At the EAM (force field) level, orthorhombic MoW2Ta in Immm shows a shear modulus (Hill average) of 121.3 GPa, a Young's modulus (Hill average) of 314.7 GPa, a Poisson's ratio (Hill average) of 0.297, a longitudinal speed of sound in a polycrystal of 5.062 km/s, a transverse speed of sound in a polycrystal of 2.718 km/s and an elastic Debye temperature of 356.4 K.
According to PET-OMAD-S (machine-learned potential), monoclinic KMgCsTe2 in C2/m has a shear modulus (Hill average) of 5.67 GPa, a Young's modulus (Hill average) of 14.76 GPa, a highest zone-centre vibration of the computed cell of 253.0 cm⁻¹, a Poisson's ratio (Hill average) of 0.302, a longitudinal speed of sound in a polycrystal of 2.386 km/s and a transverse speed of sound in a polycrystal of 1.272 km/s.
According to MACE-MPA-0 (machine-learned potential), cubic Pd3CoV12 in Fm-3 has a shear modulus (Hill average) of 65.86 GPa, a Young's modulus (Hill average) of 173.7 GPa, a highest zone-centre vibration of the computed cell of 184.6 cm⁻¹, an energy of mixing from V3Co and V3Pd in the Pm-3n structure of 3.249 meV/atom, a Poisson's ratio (Hill average) of 0.319 and a longitudinal speed of sound in a polycrystal of 5.686 km/s.
According to MACE-MPA-0+D3(BJ) (machine-learned potential), orthorhombic NiRb2S2 in Immm has a shear modulus (Hill average) of 13.57 GPa, a Young's modulus (Hill average) of 36.42 GPa and a Poisson's ratio (Hill average) of 0.342.
According to DFT (PBEsol), Cu2In2S3Te in C2 has a shear modulus (Hill average) of 24.49 GPa, a Young's modulus (Hill average) of 65.60 GPa and a Poisson's ratio (Hill average) of 0.340.
According to EAM (force field), triclinic Ni2Co3Fe in P-1 has a shear modulus (Hill average) of 63.53 GPa, a Young's modulus (Hill average) of 169.3 GPa, a highest zone-centre vibration of the computed cell of 312.1 cm⁻¹, a Poisson's ratio (Hill average) of 0.332, a longitudinal speed of sound in a polycrystal of 5.389 km/s and a transverse speed of sound in a polycrystal of 2.700 km/s.
According to SevenNet-0 (machine-learned potential), monoclinic GaScY2C2O2 in P2/m has a shear modulus (Hill average) of 55.85 GPa, a Young's modulus (Hill average) of 145.6 GPa, a highest zone-centre vibration of the computed cell of 603.0 cm⁻¹, an energy of mixing from YScCO and YGaCO in the R-3m structure of 24.2 meV/atom, a Poisson's ratio (Hill average) of 0.303 and a longitudinal speed of sound in a polycrystal of 6.403 km/s.
According to SevenNet-0 (machine-learned potential), orthorhombic PbSnGe4Si10 in Amm2 has a shear modulus (Hill average) of 27.62 GPa, a Young's modulus (Hill average) of 73.24 GPa, a highest zone-centre vibration of the computed cell of 409.1 cm⁻¹, an energy of mixing from SnGe2Si5 and PbGe2Si5 in the I-42m structure of -0.753 meV/atom, a Poisson's ratio (Hill average) of 0.326 and a longitudinal speed of sound in a polycrystal of 5.137 km/s.
According to PET-OMat-S (machine-learned potential), orthorhombic Co2Mn in Cmcm has a shear modulus (Hill average) of 113.4 GPa, a Young's modulus (Hill average) of 209.9 GPa, a Poisson's ratio (Hill average) of -0.075, a longitudinal speed of sound in a polycrystal of 4.819 km/s, a transverse speed of sound in a polycrystal of 3.525 km/s and an elastic Debye temperature of 517.2 K.
According to PET-MAD-S 1.6+D3(BJ) (machine-learned potential), monoclinic PbCs2GeSb2 in Cm has a shear modulus (Hill average) of 13.49 GPa, a Young's modulus (Hill average) of 33.70 GPa, a highest zone-centre vibration of the computed cell of 181.3 cm⁻¹, an energy of mixing from CsGeSb and CsPbSb in the P63mc structure of 15.66 meV/atom, a Poisson's ratio (Hill average) of 0.249 and a longitudinal speed of sound in a polycrystal of 2.692 km/s.
At the MACE-MPA-0 (machine-learned potential) level, tetragonal Ni6Fe6Co3Mn in I4mm shows a shear modulus (Hill average) of 70.78 GPa, a Young's modulus (Hill average) of 184.2 GPa, a highest zone-centre vibration of the computed cell of 251.7 cm⁻¹, an energy of mixing from Mn2Fe3Ni3 and Co2Fe3Ni3 in the P4mm structure of 13.67 meV/atom, a Poisson's ratio (Hill average) of 0.301 and a longitudinal speed of sound in a polycrystal of 5.459 km/s.
At the GAM level, orthorhombic SnGa2ZnN4 in Pmm2 shows a shear modulus (Hill average) of 80.42 GPa, a Young's modulus (Hill average) of 199.6 GPa, a Poisson's ratio (Hill average) of 0.241, a longitudinal speed of sound in a polycrystal of 6.313 km/s, a transverse speed of sound in a polycrystal of 3.688 km/s and an elastic Debye temperature of 513.6 K.
At the r2SCAN meta-GGA level, rhombohedral MgBaSe2O8 in R-3 shows a shear modulus (Hill average) of 32.66 GPa, a Young's modulus (Hill average) of 81.13 GPa, an elastic constant C11 of 113.5 GPa, an elastic constant C12 of 32.40 GPa, an elastic constant C13 of 34.32 GPa and an elastic constant C33 of 61.42 GPa.
According to PET-MAD-S 1.6 (machine-learned potential), triclinic Al3Ag2Cu2 in P1 has a shear modulus (Hill average) of 27.38 GPa, a Young's modulus (Hill average) of 74.98 GPa, a highest zone-centre vibration of the computed cell of 316.8 cm⁻¹, an energy of mixing from Ag4Al3 and Cu4Al3 in the R3 structure of 32.61 meV/atom, a Poisson's ratio (Hill average) of 0.369 and a longitudinal speed of sound in a polycrystal of 4.406 km/s.
At the MACE-MPA-0 (machine-learned potential) level, rhombohedral Mo6Nb in R-3 shows a shear modulus (Hill average) of 105.4 GPa, a Young's modulus (Hill average) of 283.5 GPa, an elastic constant C11 of 437.2 GPa, an elastic constant C12 of 226.8 GPa, an elastic constant C13 of 251.4 GPa and an elastic constant C33 of 403.0 GPa.
According to PET-OMat-S (machine-learned potential), monoclinic AlPtW4Nb2 in Pm has a shear modulus (Hill average) of 98.55 GPa, a Young's modulus (Hill average) of 258.6 GPa, a highest zone-centre vibration of the computed cell of 323.4 cm⁻¹, an energy of mixing from W6PtAl and Nb6PtAl in the Pm-3 structure of -8.131 meV/atom, a Poisson's ratio (Hill average) of 0.312 and a longitudinal speed of sound in a polycrystal of 4.992 km/s.
According to GFN1-xTB (tight binding), tetragonal GaAlPAs in I-4m2 has a shear modulus (Hill average) of 33.74 GPa, a Young's modulus (Hill average) of 88.69 GPa, a Poisson's ratio (Hill average) of 0.314, a longitudinal speed of sound in a polycrystal of 5.133 km/s, a transverse speed of sound in a polycrystal of 2.672 km/s and an elastic Debye temperature of 341.0 K.
According to PET-OMat-S (machine-learned potential), tetragonal GaCa2Sr in P4/mmm has a shear modulus (Hill average) of 13.40 GPa, a Young's modulus (Hill average) of 33.37 GPa, an elastic constant C11 of 40.99 GPa, an elastic constant C12 of 15.95 GPa, an elastic constant C13 of 12.73 GPa and an elastic constant C33 of 33.00 GPa.
According to MACE-MPA-0 (machine-learned potential), hexagonal Ir2Co3Y in P6/mmm has a shear modulus (Hill average) of 71.12 GPa, a Young's modulus (Hill average) of 186.0 GPa, an elastic constant C11 of 243.9 GPa, an elastic constant C12 of 106.4 GPa, an elastic constant C13 of 113.2 GPa and an elastic constant C33 of 305.1 GPa.
At the PET-MAD-S 1.6 (machine-learned potential) level, Rb2MgCl2Br2 in I4/mmm shows a shear modulus (Hill average) of 11.36 GPa, a Young's modulus (Hill average) of 28.94 GPa, an elastic constant C11 of 43.52 GPa, an elastic constant C12 of 13.59 GPa, an elastic constant C13 of 10.35 GPa and an elastic constant C33 of 37.41 GPa.
At the MACE-MPA-0+D3(BJ) (machine-learned potential) level, triclinic InCdRbIBr5 in P1 shows a shear modulus (Hill average) of 4.57 GPa, a Young's modulus (Hill average) of 12.20 GPa, a highest zone-centre vibration of the computed cell of 181.1 cm⁻¹, a Poisson's ratio (Hill average) of 0.335, a longitudinal speed of sound in a polycrystal of 2.095 km/s and a transverse speed of sound in a polycrystal of 1.043 km/s.
According to PET-OMAD-S (machine-learned potential), NbV3O10 in P1 has a shear modulus (Hill average) of 39.11 GPa, a Young's modulus (Hill average) of 101.5 GPa, a highest zone-centre vibration of the computed cell of 1034 cm⁻¹, a Poisson's ratio (Hill average) of 0.298, a longitudinal speed of sound in a polycrystal of 5.953 km/s and a transverse speed of sound in a polycrystal of 3.195 km/s.
At the PET-OMAD-S (machine-learned potential) level, monoclinic Bi2Mg4Ba4SbAsH4 in Pm shows a shear modulus (Hill average) of 20.23 GPa, a Young's modulus (Hill average) of 49.56 GPa, a highest zone-centre vibration of the computed cell of 813.1 cm⁻¹, an energy of mixing from Ba2Mg2BiSbH2 and Ba2Mg2BiAsH2 in the P21/m structure of 1.778 meV/atom, a Poisson's ratio (Hill average) of 0.225 and a longitudinal speed of sound in a polycrystal of 3.251 km/s.
At the PET-MAD-S 1.6+D3(BJ) (machine-learned potential) level, tetragonal PtCs2F4Br2 in I4/mmm shows a shear modulus (Hill average) of 8.53 GPa, a Young's modulus (Hill average) of 22.24 GPa, an elastic constant C11 of 45.87 GPa, an elastic constant C12 of 8.58 GPa, an elastic constant C13 of 4.04 GPa and an elastic constant C33 of 44.97 GPa.